Computed values

Compound  Case  Functional  Remark  Result
bare RuAl(110) surface  surface Ru atom (bonded to H, 6 Al and 4 Ru; level with the adsorbate-free surface's top heavy atom; one of 2 alike) beside reacted SiH4 (split into SiH2 (on Ru) and 2 × H (on Ru)), surface coverage 1.00 nm⁻²  RPBE ΔSCF on r²SCAN+rVV10 geometries  its lab check passed, but had no case like this; its calibration, in a metal, may not carry over; other products may be lower  Fermi-referenced Ru 3d5/2 XPS binding energy calibrated to a single measured peak 278.69 eV
Ru(0001)-(2×2) with 0.25 ML of O in hcp sites  surface Ru atom (bonded to O and 9 Ru, and to N of the adsorbate; 1.1 Å below the adsorbate-free surface's top heavy atom) beside the adsorbed product of the step SiMe3(NMe2) → SiMe3* + NMe2*, surface coverage 0.99 nm⁻²  RPBE ΔSCF on r²SCAN+rVV10 geometries  its lab check passed, but had no case like this; the product may have lower forms  Fermi-referenced Ru 3d5/2 XPS binding energy calibrated to a single measured peak 280.23 eV; Ru 3d5/2 core-level shift with respect to the substrate line 0.23 eV